First-principles data

Compound, Space group, Functional, Elastic constant (C46) [GPa]
Cs2C2O4 (cesium oxalate), P21/c, r2SCAN, 1.6